wurtzite CoO(0001) with 5.7 bridging OH per nm² (a model of cobalt's native oxide), bis(ethylcyclopentadienyl)ruthenium adsorbed on a full inhibitor layer of 3-hexyne (bound by hexyne + H* → C6H11*; 2.8 per nm²), 1.40 nm² cell by r2SCAN+rVV10 -> min. d(H···H) between adsorbate and inhibitor 2.21 angstrom, height of the precursor Ru atom above the topmost heavy atom of the undisturbed layer 2.3 angstrom, q_Bader of the adsorbed molecule 0.01 e
Co(0001) (clean surface), bis(ethylcyclopentadienyl)ruthenium adsorbed on a full inhibitor layer of butylphosphonic acid (bound by BuPO3H2 → PC4H10O3* + ½ H2; 5.4 per nm²), 1.47 nm² cell by r2SCAN+rVV10 -> min. d(H···H) between adsorbate and inhibitor 2.07 angstrom, height of the precursor Ru atom above the topmost heavy atom of the undisturbed layer 4.3 angstrom, q_Bader of the adsorbed molecule 0.00 e
W(110) (clean surface), bis(cyclopentadienyl)dihydridomolybdenum adsorbed on a full inhibitor layer of aniline (bound by aniline → C6H6N* + ½ H2; 2.7 per nm²), 1.48 nm² cell by r2SCAN+rVV10 -> min. d(H···H) between adsorbate and inhibitor 1.94 angstrom, q_Bader of the adsorbed molecule 0.02 e
bare Cu(111), bis(2,4-dimethylpentadienyl)ruthenium adsorbed on a full inhibitor layer of butanethiol (bound by BuSH → C4H9S* + ½ H2; 6.1 per nm²), less one molecule per cell,, 1.48 nm² cell by r2SCAN+rVV10 -> min. d(H···H) between adsorbate and inhibitor 2.21 angstrom, height of the precursor Ru atom above the topmost heavy atom of the undisturbed layer 2.8 angstrom, q_Bader of the adsorbed molecule 0.02 e